DFT results

Mo impurity at the hcp Ru (101̄1)[12̄10] symmetric tilt GB, replacing Ru, 7.6 solute atoms per nm²; DFT (r2SCAN); nearest-neighbor Mo-Ru distance (shortest) 2.61 Å; closest Mo-Mo approach 2.70 Å; Bader partial charge on the Mo solute 0.71 e; expansion normal to the boundary relative to the clean boundary 0.09 Å
the reaction MoO(OH)F2* + H* → MoOF2* + H2O* on Mo(110); optB88-vdW//rev-vdW-DF2 (remark: the same calculation in rev-vdW-DF2 missed its lab check; the saddle is only one stage's, and another may be higher; DFT didn't follow the whole path); activation energy E_a (reference: reactants adsorbed separately) 1.77 eV
zinc-blende InP (F-43m), interstitial H, in its lowest form at each charge; hybrid DFT (HSE06); relaxation volume for q = -1, E_F at the VBM 1.0 Å3; relaxation volume for q = -1, E_F at the CBM -13.2 Å3; dE_f/dε_∥ ((001) biaxial strain, tension positive, charge state -1, E_F = E_VBM) -4 meV/%; strain sensitivity of the defect formation energy under [110] uniaxial tensile stress, signed minimum over orientations (q = -1, Fermi level at VBM) -8 meV/%; maximum strain derivative of the defect formation energy over orientations, uniaxial tension along [110], charge state -1, Fermi level at the VBM 4 meV/%
SiO* + * → O* + Si* on Al-terminated RuAl(100), with * a surface site; harmonic transition-state theory on RPBE//rev-vdW-DF2; base-10 logarithm of the forward reaction rate constant in s⁻¹ at 200 °C 2.4; base-10 logarithm of the forward reaction rate constant in s⁻¹ at 300 °C 4.3; base-10 logarithm of the forward reaction rate constant in s⁻¹ at 400 °C 5.6; 300 °C reverse rate constant per site at unit coverages, log10(k/s⁻¹) 3.7; log10 of the fraction of gas-phase collisions with the surface that lead to reaction at 300 °C 0.0
reaction of H₂O with Ge(GeH₃)₄ in water to give GeH₄ and Ge(OH)(GeH₃)₃, solutes in molecular (undissociated) form, 1 M in pure water, implicit solvation only; ωB97M-V/C-PCM//B3LYP-D4 (remark: checked against only a few measurements); ΔG_rxn at 25 °C 23.1 kJ/mol
amorphous InGaZnO_x (In/Ga/Zn molar ratio 1/1/4), O atom (neighbours Zn at 1.96 Å (which has 4 O), In at 2.07 Å (5 O), In at 2.08 Å (5 O)), defect-free, melt-quenched sample 4; HSE06 ΔSCF on r²SCAN geometries (remark: not checked against measurements; a learned potential made the glass); ΔE_B(O 1s) with respect to the pristine-film O average -0.26 eV
monoclinic ZrO2 (P21/c), N on O's site, on the 4e site with 3 Zr + 1 O neighbours at a mean 2.21 Å; G₀W₀@r²SCAN + r²SCAN relaxation energies (remark: an unsure finite-size correction; a charge may not be stable; the host's gap may be too narrow; not converged with the cell's size; not checked against measurements); charge-state transition level (+4/+3) referenced to the VBM 1.32 eV
the reaction CH3C(O)NC* → CH3* + CNCO* on Co(0001); harmonic transition-state theory on optB88-vdW//rev-vdW-DF2 (remark: the same calculation in rev-vdW-DF2 missed its lab check on barriers); base-10 logarithm of the forward reaction rate constant in s⁻¹ at 200 °C -7.4; base-10 logarithm of the forward reaction rate constant in s⁻¹ at 300 °C -3.9; base-10 logarithm of the forward reaction rate constant in s⁻¹ at 400 °C -1.5; 300 °C reverse rate constant per site at unit coverages, log10(k/s⁻¹) 1.2